Computed values

DFT-PBE predicts that a neutral C vacancy (next to 1 Mo, 3 Ta and 2 W) in Ta2WMoC4 in Amm2 (24-atom cell, from the pure elements) (remark: doubtful: it includes the strain energy of another functional's geometry) has a defect formation energy of 1.35 eV.
DFT-r2SCAN gives neutral V$_\text{Ga}$ in Al$_{3}$GaO$_{6}$ in R3 (40-atom host supercell, chemical potentials taken from the elemental phases) (remark: doubtful: it includes the strain energy of another functional's geometry) a defect formation energy of 9.34 eV.
DFT-PBE predicts that neutral V$_\text{Cs}$ in ZrRbCsCl$_{6}$ in F$\bar{4}$3m (36-atom host supercell, chemical potentials taken from the elemental phases) has a defect formation energy of 5.48 eV.
DFT-PBEsol gives a neutral Ta-on-Li antisite in ferroelectric LiTaO3 in R3c (40-atom cell, from the pure elements) a defect formation energy of 3.76 eV.
DFT-PBEsol gives neutral P$_\text{Al}$ (next to 1 As and 3 P) in Al$_{3}$PAs$_{2}$ in P3m1 (+1.2% biaxial strain in the (0001) plane (cubic {111}), 24-atom supercell, referenced to the pure elements) a defect formation energy of 2.57 eV.
MACE-MPA-0+D3(BJ) (machine-learned potential) predicts that neutral V$_\text{Al}$ (site 2 of 4) in Al$_{4}$Se$_{3}$S in P3m1 (32-atom host supercell, chemical potentials taken from the elemental phases) has a defect formation energy of 2.08 eV.
DFT-PBE predicts that a neutral Mg-on-Sn antisite (6-fold site) in Mg2Sn2As3 in R3m (28-atom cell, from the pure elements) has a defect formation energy of -0.88 eV.
DFT-PBE predicts that neutral O$_\text{i}$ in wurtzite magnesium telluride (36-site supercell, μ_Mg at the Mg-rich limit) has a defect formation energy of -1.32 eV.
MACE-MPA-0 (machine-learned potential) predicts that neutral O$_\text{i}$ in InSc$_{2}$N$_{3}$ in Immm (+2.4% biaxial strain in the (001) plane (cubic {110}), 30-atom supercell, referenced to the pure elements) has a defect formation energy of 0.52 eV.
DFT-PBE predicts that neutral V$_\text{O}$ (4-fold site) in MnInO$_{3}$ in P6$_{3}$/mmc (30-atom host supercell, chemical potentials taken from the elemental phases) (remark: not the ground state; doubtful: it includes the strain energy of another functional's geometry) has a defect formation energy of 3.97 eV.
DFT (LDA) predicts that neutral Se$_\text{i}$ in 1T-titanium diselenide in P$\bar{3}$m1 (27-site supercell, μ_Ti at the Ti-rich limit) (remark: doubtful: it includes the strain energy of another functional's geometry) has a defect formation energy of 4.13 eV.
MACE-MPA-0 (machine-learned potential) gives neutral V$_\text{Al}$ in AlInN$_{2}$ in P3m1 (36-atom host supercell, chemical potentials taken from the elemental phases) a defect formation energy of 7.96 eV.
revPBE predicts that neutral V$_\text{Al}$ (site 2 of 2) in Al$_{2}$BAs$_{3}$ in P3m1 (24-atom host supercell, chemical potentials taken from the elemental phases) (remark: doubtful: it includes the strain energy of another functional's geometry) has a defect formation energy of 2.34 eV.
DFT-r2SCAN gives neutral V$_\text{Al}$ in aluminum nitride (48-site supercell, μ_Al at the Al-rich limit) a defect formation energy of 9.58 eV.
PET-OMat-S (machine-learned potential) gives neutral Al$_\text{Rh}$ in Al$_{2}$CoRh in P4/mmm (32-atom host supercell, chemical potentials taken from the elemental phases) a defect formation energy of 2.42 eV.
DFT-r2SCAN predicts that neutral V$_\text{S}$ (site 2 of 3) in Zn$_{4}$S$_{3}$Se in P3m1 (32-atom host supercell, chemical potentials taken from the elemental phases) has a defect formation energy of 4.19 eV.